Computed values

Calculations on an O atom (bonded to 2 Si at 1.65 to 1.66 Å with an angle of 140°; 2.6 Å from the defect's centre; 2.9 Å into the amorphous SiO2 from the Si/SiO2 interface at the channel's upper face) at an O vacancy (charge 0; 2.2 Å into the amorphous SiO2 from the Si/SiO2 interface at the channel's upper face) in a stack of ZrO$_{2}$-on-SiO$_{2}$ dielectric stack on the (001) surface of silicon with PBEsol ΔSCF on HSE06 geometries (remark: atoms' shifts narrowly missed their lab check; one small model of the interface) yield an O 1s CLS vs. the average BE in the interior of the defect-free a-SiO$_{2}$ layer atop the channel of -0.35 eV, an initial-state ΔE$_{B}$ of O 1s relative to the mean line in amorphous SiO$_{2}$ on the channel's upper surface without the defect of -0.11 eV and a final-state contribution to the O 1s core-level shift, referenced to the mean line in the defect-free amorphous SiO$_{2}$ on the channel's upper face of -0.24 eV.
Calculations on an O atom (neighbours Zn at 1.94 Å (which has 4 O), In at 2.14 Å (5 O), In at 2.19 Å (6 O), Zn at 2.50 Å (4 O); 2.73 Å from the defect) at interstitial H (charge -1; as H on metal; nearest metals Zn at 1.6 Å, Zn at 1.7 Å, Zn at 3.2 Å, Zn at 3.2 Å and Zn at 3.2 Å) in a-In-Zn-O (cation ratio In:Zn = 1:2) with HSE06 ΔSCF on r²SCAN geometries (remark: not checked against measurements; a learned potential made the glass; usually not the lowest form at this charge; without the cell's charged background, about 0.2 eV higher per unit of positive charge) yield an O 1s binding energy relative to the average for oxygen in the defect-free film of -0.44 eV.
Calculations on an O atom (neighbours Ga at 1.98 Å (which has 4 O), Zn at 1.99 Å (4 O), Zn at 2.01 Å (4 O), Zn at 2.01 Å (4 O); 2.51 Å from the defect) at interstitial H (charge -1; as H on metal; nearest metals Zn at 1.7 Å, Ga at 1.8 Å, Zn at 2.2 Å, Zn at 3.0 Å and Zn at 3.1 Å) in a-Ga-Zn-O (cation ratio Ga:Zn = 1:5) with r²SCAN ΔSCF (remark: not checked against measurements; a learned potential made the glass; usually not the lowest form at this charge; without the cell's charged background, about 0.2 eV higher per unit of positive charge) yield an O 1s binding energy relative to the average for oxygen in the defect-free film of 0.14 eV.
With r²SCAN ΔSCF, we obtain for Y on La's site next to interstitial H in hexagonal La2O3 (P-3m1) (charge +1, atom: O with 1 H at 0.98 Å, 5 La at 2.71 to 2.93 Å, 1 O at 2.87 Å and 1 Y at 3.09 Å, 1.0 Å from the defect) (remark: such values missed their lab check) an O 1s core-level shift relative to the same site in the perfect crystal of 2.74 eV, a ΔE$_{B}$(O 1s) relative to the perfect-crystal O site average of 2.48 eV, an initial-state component of the oxygen 1s XPS chemical shift, referenced to the same crystallographic site in the defect-free host of 1.76 eV and a final-state contribution to the O 1s core-level shift relative to the same site in the perfect crystal of 0.98 eV.
With PBEsol ΔSCF on HSE06 geometries, we obtain for an O atom (bonded to 2 Ga at 1.88 to 1.89 Å and 1 Zn at 1.94 Å; 3.2 Å from the defect's centre; 1.1 Å into the amorphous InGaZnO4 from the interface) at an O vacancy with added S (charge 0; 0.3 Å into the amorphous Al2O3 from the interface) in a stack of a-Al$_{2}$O$_{3}$/a-InGaZnO$_{4}$ stack (remark: atoms' shifts narrowly missed their lab check; one small model of the interface; includes a wider rearrangement of the stack) an O 1s CLS vs. mean BE inside defect-free a-InGaZnO$_{4}$ of -0.54 eV, an O 1s binding energy shift due to initial-state effects, relative to the line averaged over the interior of the amorphous InGaZnO$_{4}$ before the defect is introduced of -0.82 eV and an O 1s final-state shift, referenced to the mean peak position in the interior of the pristine amorphous InGaZnO$_{4}$ of 0.28 eV.
With PBEsol ΔSCF on r²SCAN+rVV10 geometries, we obtain for an O atom (bonded to H and C; donating an H bond to F) of intact adsorbed acetic acid on F/a-HfO$_{2}$ at 6.7 F atoms nm⁻² (adsorbed at an areal density of 0.84/nm²) (remark: not checked against measurements; one small patch, and a learned potential made the glass; the surface is metastable, as it has a lower form; at best metastable, as a reacted form is lower; a bond of the surface opens) an O 1s BE shift (ref. O bound to H and C in AcOH gas) of -0.09 eV.
Calculations on an O atom (neighbours Ga at 1.79 Å (which has 4 O), In at 2.00 Å (4 O); 2.5 Å from the defect) at an O vacancy (charge +2; the missing O was bonded to 4 Ga; nearest metals Ga at 2.2 Å, Ga at 2.3 Å, Ga at 3.1 Å, Ga at 3.1 Å and Ga at 3.1 Å) in a-In-Ga-O (cation ratio In:Ga = 1:5) with r²SCAN ΔSCF (remark: not checked against measurements; a learned potential made the glass; includes a lasting rearrangement of the glass; without the cell's charged background, about 0.2 eV higher per unit of positive charge) yield an O 1s binding energy relative to the average for oxygen in the defect-free film of -1.01 eV.
Calculations on an O atom (in C2H7O3Si; bonded to C and Si; one of 2 alike) of the adsorbed product of the step O-Si(nPr)(OMe)2* + H2O → O-Si(OH)(OMe)2* + C3H8 (earlier: Si(nPr)(OMe)3 binds at O-H and loses OMe as MeOH) on α-cristobalite SiO$_{2}$(101) surface with 4.9 single silanol groups per nm² (adsorbed at an areal density of 0.61/nm²) with r²SCAN ΔSCF on r²SCAN+rVV10 geometries (remark: not checked against measurements; the product may have lower forms) yield a core-level O 1s binding-energy shift (relative to O bonded to C and Si in gaseous Si(nPr)(OMe)3) of 0.43 eV.
With r²SCAN ΔSCF on r²SCAN+rVV10 geometries, we obtain for an O atom (bonded to C, and to Ru of the surface; accepting an H bond from O) of intact adsorbed 2,2,6,6-tetramethyl-3,5-heptanedione (enol) on O(2×2)/Ru(0001) surface with hcp-site O at 1/4 ML coverage (adsorbed at an areal density of 0.57/nm²) (remark: not checked against measurements) a core-level O 1s binding-energy shift (relative to O bonded to C in gaseous Hthd, after adding the adsorbate-free surface's work function) of -0.47 eV, an initial-state part of the O 1s shift (relative to O bonded to C in gaseous Hthd, after adding the adsorbate-free surface's work function) of 1.80 eV and a final-state (screening) part of the O 1s shift (relative to O bonded to C in gaseous Hthd, after adding the adsorbate-free surface's work function) of -2.27 eV.
With PBEsol ΔSCF on r²SCAN+rVV10 geometries, we obtain for an O atom (in C9H21O3Ti; bonded to C and Ti; accepting an H bond from O; one of 3 alike) of the adsorbed product of the step O-H* + Ti(OiPr)4 → O-Ti(OiPr)3* + iPrOH on amorphous Ta$_{2}$O$_{5}$ with 4.7 OH groups/nm² (adsorbed at an areal density of 0.79/nm²) (remark: not checked against measurements; one small patch, and a learned potential made the glass; the surface is metastable, as it has a lower form; the product may have lower forms) an oxygen 1s core-level binding-energy shift relative to O bonded to C and Ti in gaseous Ti(OiPr)4 of -0.56 eV.
Calculations on an O atom (bonded to 2 Si at 1.62 to 1.65 Å with an angle of 118°; 4.5 Å from the defect's centre; 0.5 Å into the amorphous SiO2 from the interface) at an O vacancy (charge 0; 1.7 Å into the amorphous SiO2 from the interface) in a stack of SiO$_{2}$/4H-SiC(11$\bar{2}$0) with r²SCAN ΔSCF on HSE06 geometries (remark: atoms' shifts narrowly missed their lab check; one small model of the interface) yield an O 1s chemical shift relative to the same atom in the absence of the defect of 0.00 eV.
Calculations on an O atom (neighbours Ga at 1.84 Å (which has 4 O), Ga at 1.87 Å (4 O), Zn at 1.93 Å (4 O)) in a-Ga-Zn-O (cation ratio Ga:Zn = 2:1) (non-defective cell, melt-quench realization 5) with LAK ΔSCF on r²SCAN geometries (remark: not checked against measurements; a learned potential made the glass) yield an O 1s binding energy relative to the average for oxygen in the defect-free film of 0.16 eV.
Calculations on niobium substituting for molybdenum complexed with oxygen substituting for sulfur in 2H-MoS$_{2}$ (P6$_{3}$/mmc, no. 194) (2H polytype, at the measured lattice, charge -1, atom: O with 2 Mo at 2.07 Å and 1 Nb at 2.08 Å, part of the defect) with r²SCAN ΔSCF (remark: such values missed their lab check) yield an O 1s core-level shift with respect to O_S in the 0 charge state of -0.59 eV, an initial-state contribution to the O 1s core-level shift relative to substitutional O on the S site in charge state 0 of -0.67 eV and a final-state contribution to the O 1s core-level shift relative to O on the S site in charge state 0 of 0.08 eV.
Calculations on an O atom (neighbours Ga at 1.86 Å (which has 4 O), Ga at 1.96 Å (4 O), Zn at 2.06 Å (5 O), Ga at 2.13 Å (6 O); 2.61 Å from the defect) at an O vacancy holding one H (charge +1; as H on metal; the missing O was bonded to 3 Ga; nearest metals Ga at 1.8 Å, Ga at 2.1 Å, Ga at 2.9 Å, Ga at 3.1 Å and Ga at 3.7 Å) in a-Ga-Zn-O (cation ratio Ga:Zn = 5:1) with LAK ΔSCF on r²SCAN geometries (remark: not checked against measurements; a learned potential made the glass; includes a lasting rearrangement of the glass; without the cell's charged background, about 0.2 eV higher per unit of positive charge) yield an O 1s binding energy relative to the average for oxygen in the defect-free film of 0.44 eV.
With LAK ΔSCF on r²SCAN geometries, we obtain for an O atom (neighbours Ga at 1.80 Å (which has 4 O), Ga at 1.81 Å (4 O), Ga at 2.00 Å (4 O); 2.34 Å from the defect) at interstitial H (charge -1; as H on metal; nearest metals Ga at 1.6 Å, Zn at 1.8 Å, Ga at 2.8 Å, Ga at 2.9 Å and Ga at 3.0 Å) in amorphous 1:4:1 indium-gallium-zinc oxide (remark: not checked against measurements; a learned potential made the glass; usually not the lowest form at this charge; without the cell's charged background, about 0.2 eV higher per unit of positive charge) an O 1s binding energy relative to the average for oxygen in the defect-free film of -0.15 eV.
Calculations on an O atom (bonded to 1 Si at 1.60 Å and 1 Hf at 1.97 Å with an angle of 128°; 2.3 Å from the defect's centre; at the SiO2/HfO2 interface nearest the channel's upper face) at an O vacancy (charge 0; 0.1 Å into the amorphous SiO2 from the SiO2/HfO2 interface nearest the channel's upper face) in a stack of HfO2/SiO2 on Si(001) with r²SCAN ΔSCF on HSE06 geometries (remark: atoms' shifts narrowly missed their lab check; one small model of the interface; a final state kept from drawing electrons into an empty level) yield an O 1s CLS vs. the average BE in the interior of the defect-free a-SiO$_{2}$ layer atop the channel of -1.92 eV.